Simulation summary

H_i in a-Ga-Zn-O (Ga:Zn = 2:1), 168-atom model no. 2 / HSE06 + transition-state theory with r²SCAN prefactors (remark: a learned potential made the glass; the activation energy is too high, to judge by measurements) / activation energy of the defect's diffusivity at charge +1, 100 to 400 °C: 1.12 eV / log10 of the frequency factor D0 for diffusion in cm²/s, charge +1, 100–400 °C: -1.7
subsurface P_i in MoSi2(112) (tetragonal, Si termination), 1.2 phosphorus atoms per nm², in the most stable of the sites lying 2.15 to 4.3 Å under the surface / RPBE on rescaled rev-vdW-DF2 geometries (remark: the same calculation in rev-vdW-DF2 missed its lab check on pure metals; metastable, as a structure with a displaced host atom lies over 1 eV lower) / phosphorus absorption energy (gas reference: PH3 minus 3/2 H2, negative for exothermic uptake): 5.12 eV / energy relative to the P adatom: 5.82 eV
OSG network (SiCOH) of composition Si32C16O48H32 whose bridging units are 25% CH2, reaction Si-C + H2 → Si-H + H-C of one molecule with one Si-C bond, single site chosen for a low-energy transition state: bond length 1.88 Å, Si under attack with 1 O and 3 C neighbors, departing C with 2 H and 2 Si neighbors and angles to the bond of 107°, 108° and 117° / transition-state theory on r²SCAN+rVV10 (remark: not checked against measurements; the glass is a bond-switching model; other bonds change too; may be several orders of magnitude too high; no tunnelling or back reaction) / common logarithm of the rate constant in s⁻¹ at T = 25 °C, given a molecule neighboring the bond: -32.2 / reaction rate per bond at 25 °C in equilibrium with a gas reservoir at 1 bar (log10 of the value in s⁻¹): -38.5
α-cristobalite SiO2(101) with 4.9 single Si-OH groups per nm², etch step (*CH2)(*O)2SiF + H(g) → (*O)2SiHF + *CH2• (H• breaking the Si-C back bond, from the Si side; CH2 in place of one of the site's O neighbours), simulation cell with a 1.63 nm² cross-section parallel to the surface / transition-state theory on r²SCAN+rVV10 (remark: this method missed its lab check on barriers; semilocal DFT tends to lower or remove radicals' barriers) / log10 of the rate of passing over the activation barrier in s⁻¹ per available site, gas reactant at 1 Torr, 25 °C: -9.3 / log10 of the rate of passing over the activation barrier in s⁻¹ per available site, gas reactant at 1 Torr, 250 °C: -3.3 / log10 of the rate of passing over the activation barrier in s⁻¹ per available site, gas reactant at 1 Torr, 600 °C: -0.2
amorphous In-Ga-Zn-O (In:Ga:Zn = 1:3:2), O atom (bonded to 2 Ga and 1 Zn; 2.80 Å from the defect) at an O vacancy holding one H (charge +1; as H on metal; the missing O was bonded to 1 In and 3 Ga; nearest metals Ga at 1.6 Å, Ga at 2.3 Å, In at 2.4 Å, Ga at 2.5 Å and Ga at 3.1 Å) / DFT-r2SCAN (remark: not checked against measurements; a learned potential made the glass; without the cell's charged background, about 0.2 eV higher per unit of positive charge; with the core hole its sign may differ) / initial-state O 1s core-level binding energy shift relative to the O average in the defect-free film: 0.52 eV / defect-induced initial-state shift in the O 1s binding energy of the same atom: -0.11 eV
second transition state in the aqueous cleavage of the Si-As bond of SiH2(OH)-AsH2 (a cluster model of arsenic-doped silicon) by water, 3 further explicit waters, in pure water, direct path with no adduct; at this point: H transfer / B3LYP-D4/C-PCM / internuclear distance of the scissile Si–As bond to the leaving group: 4.360 Å / absolute value of the imaginary frequency: 494 cm^-1
dissociation of adsorbed SiH into adsorbed H and Si on Ru(0001) with 11.8 preadsorbed F atoms per nm², 1.02 nm² of surface per periodic cell / rev-vdW-DF2 (remark: this method missed its lab check on clean surfaces' barriers; only an estimate, as no saddle converged) / reverse activation barrier from the separately adsorbed products: 0.35 eV / coverage-induced shift of the transition-state energy from its clean-surface value, both relative to the gas phase: 1.79 eV
H-passivated Si(100)-2×1 with each dimer atom bonded to one H, butanethiol adsorbed, cell footprint 1.18 nm² / transition-state theory on HSE06-D3(BJ)//r²SCAN+rVV10 (remark: not checked against measurements) / log10 of the rate coefficient for molecular desorption in s⁻¹ at 150 °C: 12.0 / log10 of the rate coefficient for molecular desorption in s⁻¹ at 250 °C: 12.9